{"compound": "langasite-type Ba3Ga2Ge4O14", "system": "300 K", "method": "r2SCAN", "cubic-to-harmonic force ratio in percent at classical thermal displacements": 16, "4ph percentage of the scattering rate of heat-carrying modes": 5, "wave-like tunneling share of κL in percent": 9}
{"compound": "MnSbO4", "space_group": "No. 65", "system": "300 K", "method": "r²SCAN+U", "cubic-to-harmonic force ratio in percent at classical thermal displacements": 13, "4ph percentage of the scattering rate of heat-carrying modes": 6, "wave-like tunneling share of κL in percent": 1}
{"compound": "Y2BiO2", "space_group": "No. 139", "system": "300 K", "method": "r2SCAN", "cubic-to-harmonic force ratio in percent at classical thermal displacements": 14, "4ph percentage of the scattering rate of heat-carrying modes": 12, "wave-like tunneling share of κL in percent": 3}
{"compound": "NaNd2RuO6", "space_group": "P21/c", "system": "at 600 K", "method": "r2SCAN", "cubic-to-harmonic force ratio in percent at classical thermal displacements": 22, "4ph percentage of the scattering rate of heat-carrying modes": 14, "wave-like tunneling share of κL in percent": 28}
{"compound": "L12 NbIr3", "system": "600 K", "method": "r2SCAN", "cubic-to-harmonic force ratio in percent at classical thermal displacements": 18, "4ph percentage of the scattering rate of heat-carrying modes": 32, "wave-like tunneling share of κL in percent": 1}
{"compound": "CaBi2SnO8", "space_group": "No. 65", "system": "300 K", "method": "r2SCAN", "cubic-to-harmonic force ratio in percent at classical thermal displacements": 16, "4ph percentage of the scattering rate of heat-carrying modes": 10, "wave-like tunneling share of κL in percent": 2}
{"compound": "AlAsO3", "space_group": "R-3", "system": "at 300 K", "method": "r²SCAN+rVV10", "cubic-to-harmonic force ratio in percent at classical thermal displacements": 13, "4ph percentage of the scattering rate of heat-carrying modes": 2, "wave-like tunneling share of κL in percent": 1}
{"compound": "Pt2GaCrO8", "space_group": "No. 65", "system": "600 K", "method": "r2SCAN", "cubic-to-harmonic force ratio in percent at classical thermal displacements": 16, "4ph percentage of the scattering rate of heat-carrying modes": 9, "wave-like tunneling share of κL in percent": 3}
{"compound": "Cd2Si2AsP3", "space_group": "No. 5", "system": "600 K", "method": "r2SCAN", "cubic-to-harmonic force ratio in percent at classical thermal displacements": 24, "4ph percentage of the scattering rate of heat-carrying modes": 16, "wave-like tunneling share of κL in percent": 3}
{"compound": "CaCTeO5", "space_group": "No. 61", "system": "600 K", "method": "r2SCAN", "cubic-to-harmonic force ratio in percent at classical thermal displacements": 19, "4ph percentage of the scattering rate of heat-carrying modes": 20, "wave-like tunneling share of κL in percent": 49}
{"compound": "SrSi2B2O8", "space_group": "Pnma", "system": "at 600 K", "method": "r2SCAN", "cubic-to-harmonic force ratio in percent at classical thermal displacements": 17, "4ph percentage of the scattering rate of heat-carrying modes": 14, "wave-like tunneling share of κL in percent": 30}
{"compound": "Gd2Si2O7", "space_group": "No. 62", "system": "300 K", "method": "r2SCAN", "cubic-to-harmonic force ratio in percent at classical thermal displacements": 14, "4ph percentage of the scattering rate of heat-carrying modes": 4, "wave-like tunneling share of κL in percent": 7}
{"compound": "CdTe", "space_group": "No. 181", "system": "300 K", "method": "r²SCAN+rVV10", "cubic-to-harmonic force ratio in percent at classical thermal displacements": 25, "4ph percentage of the scattering rate of heat-carrying modes": 21, "wave-like tunneling share of κL in percent": 13}
{"compound": "hexagonal TiB2", "system": "300 K", "method": "r2SCAN", "cubic-to-harmonic force ratio in percent at classical thermal displacements": 11, "4ph percentage of the scattering rate of heat-carrying modes": 1, "wave-like tunneling share of κL in percent": 0.00}
{"compound": "Sr4SnSe5", "space_group": "No. 79", "system": "300 K", "method": "r²SCAN+rVV10", "cubic-to-harmonic force ratio in percent at classical thermal displacements": 20, "4ph percentage of the scattering rate of heat-carrying modes": 17, "wave-like tunneling share of κL in percent": 11}
{"compound": "Ca3Al3N5", "space_group": "No. 2", "system": "600 K", "method": "r2SCAN", "cubic-to-harmonic force ratio in percent at classical thermal displacements": 19, "4ph percentage of the scattering rate of heat-carrying modes": 16, "wave-like tunneling share of κL in percent": 29}
{"compound": "Sr3SiP4", "space_group": "No. 62", "system": "300 K", "method": "r2SCAN", "cubic-to-harmonic force ratio in percent at classical thermal displacements": 20, "4ph percentage of the scattering rate of heat-carrying modes": 5, "wave-like tunneling share of κL in percent": 10}
{"compound": "SrAl2TeO6", "space_group": "No. 15", "system": "300 K", "method": "r2SCAN", "cubic-to-harmonic force ratio in percent at classical thermal displacements": 15, "4ph percentage of the scattering rate of heat-carrying modes": 5, "wave-like tunneling share of κL in percent": 7}
{"compound": "Sr2Cu2TeO6Br2", "space_group": "P21/c", "system": "at 600 K", "method": "r2SCAN", "cubic-to-harmonic force ratio in percent at classical thermal displacements": 22, "4ph percentage of the scattering rate of heat-carrying modes": 17, "wave-like tunneling share of κL in percent": 41}
{"compound": "NaNiIO6", "space_group": "P312", "system": "at 300 K", "method": "r2SCAN", "cubic-to-harmonic force ratio in percent at classical thermal displacements": 13, "4ph percentage of the scattering rate of heat-carrying modes": 11, "wave-like tunneling share of κL in percent": 1}
{"compound": "Cu2CdSiTe2Se2", "space_group": "Fmm2", "system": "at 300 K", "method": "r²SCAN+rVV10", "cubic-to-harmonic force ratio in percent at classical thermal displacements": 21, "4ph percentage of the scattering rate of heat-carrying modes": 16, "wave-like tunneling share of κL in percent": 3}
{"compound": "Sr2PbO4", "space_group": "No. 55", "system": "300 K", "method": "r2SCAN", "cubic-to-harmonic force ratio in percent at classical thermal displacements": 18, "4ph percentage of the scattering rate of heat-carrying modes": 5, "wave-like tunneling share of κL in percent": 4}
{"compound": "MgCoPdO4", "space_group": "No. 74", "system": "600 K", "method": "r²SCAN+U", "cubic-to-harmonic force ratio in percent at classical thermal displacements": 22, "4ph percentage of the scattering rate of heat-carrying modes": 7, "wave-like tunneling share of κL in percent": 5}
{"compound": "Ba2FeSbS5", "space_group": "Pnma", "system": "at 300 K", "method": "r²SCAN+rVV10", "cubic-to-harmonic force ratio in percent at classical thermal displacements": 20, "4ph percentage of the scattering rate of heat-carrying modes": 4, "wave-like tunneling share of κL in percent": 9}
{"compound": "Ba2TaWO6", "space_group": "Fm-3m", "system": "at 300 K", "method": "r²SCAN+U", "cubic-to-harmonic force ratio in percent at classical thermal displacements": 15, "4ph percentage of the scattering rate of heat-carrying modes": 8, "wave-like tunneling share of κL in percent": 3}
{"compound": "ZnSiAsP", "space_group": "No. 24", "system": "600 K", "method": "r2SCAN", "cubic-to-harmonic force ratio in percent at classical thermal displacements": 22, "4ph percentage of the scattering rate of heat-carrying modes": 12, "wave-like tunneling share of κL in percent": 2}
{"compound": "half-Heusler TiIrAs", "system": "300 K", "method": "r2SCAN", "cubic-to-harmonic force ratio in percent at classical thermal displacements": 13, "4ph percentage of the scattering rate of heat-carrying modes": 3, "wave-like tunneling share of κL in percent": 1}
{"compound": "Mg2ZnO3", "space_group": "No. 164", "system": "600 K", "method": "r2SCAN", "cubic-to-harmonic force ratio in percent at classical thermal displacements": 21, "4ph percentage of the scattering rate of heat-carrying modes": 18, "wave-like tunneling share of κL in percent": 12}
{"compound": "BaSrNI", "space_group": "No. 166", "system": "300 K", "method": "r²SCAN+rVV10", "cubic-to-harmonic force ratio in percent at classical thermal displacements": 18, "4ph percentage of the scattering rate of heat-carrying modes": 10, "wave-like tunneling share of κL in percent": 9}
{"compound": "Ba3Cu3Sc4O12", "space_group": "No. 140", "system": "300 K", "method": "r2SCAN", "cubic-to-harmonic force ratio in percent at classical thermal displacements": 16, "4ph percentage of the scattering rate of heat-carrying modes": 13, "wave-like tunneling share of κL in percent": 25}
{"compound": "Mg2CdO3", "space_group": "Cc", "system": "at 600 K", "method": "r2SCAN", "cubic-to-harmonic force ratio in percent at classical thermal displacements": 29, "4ph percentage of the scattering rate of heat-carrying modes": 13, "wave-like tunneling share of κL in percent": 6}
{"compound": "Zn3As2O6", "space_group": "P21/c", "system": "at 600 K", "method": "r2SCAN", "cubic-to-harmonic force ratio in percent at classical thermal displacements": 25, "4ph percentage of the scattering rate of heat-carrying modes": 40, "wave-like tunneling share of κL in percent": 47}